Computed values

crystal; symmetry; system; method; remark; ²⁹Si isotropic hf coupling (Axx + Ayy + Azz)/3 [MHz]; b(²⁹Si) (A∥ = a + 2b) [MHz]
β-silicon nitride; -; mercury-for-silicon substitution (Hg_Si), charge 0, spin 1, about Cs symmetry, nucleus: Si with 4 N at 1.71 to 1.74 Å, 4.19 Å from the atom with the most spin, mean of 2 alike; r2SCAN on HSE06 geometries; the isotropic part lacks core polarization; 10.9; -0.23
α-quartz SiO2; P3221; C on Si's site next to interstitial Li, charge 0, spin 1/2, about C1 symmetry, nucleus: Si with 4 O at 1.60 to 1.66 Å, 2.69 Å from the atom with the most spin; PBEsol on HSE06 geometries; the isotropic part lacks core polarization; -15.0; -1.82
diamond cubic silicon; Fd-3m; sulfur–zinc defect pair (S_Si–Zn_Si), charge +1, spin 1/2, about Cs symmetry, nucleus: Si with 4 Si at 2.35 to 2.37 Å, 2.36 Å from the atom with the most spin, mean of 2 alike; PBEsol on HSE06 geometries; "probably depends on the cell's size; the isotropic part lacks core polarization"; -5.71; -3.93
4H-silicon carbide; -; scandium-for-silicon substitution neighboring a vanadium-for-silicon substitution, 4H polytype, charge -1, spin 1/2, on the quasi-cubic site of Si and the quasi-cubic site of Si, about C1 symmetry, nucleus: Si with 4 C at 1.83 to 1.90 Å, 3.15 Å from the atom with the most spin; r2SCAN on HSE06 geometries; the isotropic part lacks core polarization; -32.5; -1.43
Si2N2O; Cmc21; Sc on Si's site, charge +1, spin 1, about C1 symmetry, nucleus: Si with 1 O at 1.61 Å and 3 N at 1.71 to 1.76 Å, 1.76 Å from the atom with the most spin; HSE06; the isotropic part lacks core polarization; 12.3; -0.20
zircon-type hafnium silicate; -; titanium–vacancy defect pair (Ti_Hf–V_O), charge -1, spin 1/2, about Cs symmetry, nucleus: Si with 3 O at 1.68 to 1.69 Å, 3.37 Å from the atom with the most spin; PBEsol on HSE06 geometries; the isotropic part lacks core polarization; 45.2; 1.54
zinc-blende Si0.5Ge0.5; F-43m; gallium–hydrogen defect pair (Ga_Si–H_i), an ordered alloy, charge -1, spin 1/2, about Cs symmetry, nucleus: Si with 4 Ge at 2.39 to 2.40 Å, 8.23 Å from the atom with the most spin, mean of 2 alike; DD-PBE0 on HSE06 geometries; "this charge is never the stable one; probably depends on the cell's size; the isotropic part lacks core polarization"; -23.9; -1.05